Computed values

Compound  Symmetry  System  Method  Remark  Result  lab value
indium vanadium carbide (InVC₂)  R3m  (11-20) in-plane biaxial strain of +4.5%  DFT-PBE  -  energy relative to the unstrained cell 38.60 meV/atom; mean in-plane stress, positive in tension 9.392 GPa  -
Ag-Zn compound Ag₃Zn  Pm-3m  -  WC  -  volume 16.1 Å³/atom  -
copper mercury carbide (Cu₃HgC)  Pm-3m  (001) in-plane biaxial strain of +1.2%  MACE-MPA-0 (machine-learned potential)  without LO-TO splitting  highest zone-center phonon 458 cm-1  -
lithium aluminate  P3m1  -  PBEsol0  -  calculated smallest direct gap 4.249 eV  -
CdZn2S2Se  P3m1  -  mBJ  -  hole mass (harmonic mean over directions) 0.556 m_e  -
β-tin nitride  -  -  DFT-PBEsol  -  lattice constant a 8.831 Å; lattice constant c 3.435 Å; density 5.899 g/cm³; mean distance to the nearest neighbour 2.030 Å; shortest distance from Sn to its first shell of neighbours 2.024 Å; longest distance from Sn to its first shell of neighbours 2.063 Å  Sn3N4 (γ, spinel, Fd-3m): density 7.42 g/cm³
Mn-Pt-Pd compound Mn₂PtPd₅  P4/mmm  (110) in-plane biaxial strain of +0.8%  DFT-PBEsol  -  magnetic moment 1.08 μB/atom  -
zinc-blende SiGe  F-43m  -1.2% biaxial strain in the (110) plane  PET-OMAD-S (machine-learned potential)  -  energy relative to the unstrained cell 3.197 meV/atom; mean in-plane stress, positive in tension -2.000 GPa  -
TaNbW2Se8  P-6m2  -1.5% uniaxial strain along [11-20]  r2SCAN+D3(BJ)  -  lattice constant c 25.95 Å; density 8.349 g/cm³; mean distance to the nearest neighbour 2.553 Å; shortest distance from Se to its first shell of neighbours 2.537 Å; longest distance from Se to its first shell of neighbours 2.582 Å; mean transverse strain 0.292 %  -
Mo-Ag compound MoAg  Cmmm  (001) in-plane biaxial strain of +0.8%  DFT (LDA)  -  density of states within about 0.2 eV of the Fermi level 0.698 states/eV per atom; mean Fermi velocity 5.703 10⁵ m/s; energy relative to the unstrained cell 2.308 meV/atom; mean in-plane stress, positive in tension 3.081 GPa  -
PbCdSSe  P3m1  +1% [11-20] uniaxial strain  DFT-PBEsol  -  calculated smallest direct gap 0.747 eV  -
Ag₂Ga₂SSe₃  P3m1  -  DFT (LDA)  -  density of states within about 0.2 eV of the Fermi level 0.519 states/eV per atom  -
AlB₂N₃  Cmc2₁  at 16 GPa  DFT-r2SCAN  -  lattice constant a 2.676 Å; lattice constant b 14.46 Å; lattice constant c 4.267 Å; density 3.646 g/cm³; mean distance to the nearest neighbour 1.589 Å; shortest distance from Al to its first shell of neighbours 1.791 Å  -
zirconium niobium oxide (ZrNbO₄)  P4/mmm  +1.6% [001] uniaxial strain  DFT-PBEsol  -  density of states within about 0.2 eV of the Fermi level 0.751 states/eV per atom  -
AlInN2  R-3m  +0.75% uniaxial strain along [0001]  DFT (LDA)  -  volume 10.3 Å³/atom  -
EuAl2S4  Cccm  -  PBE+U  -  magnetic moment 1.00 μB/atom  -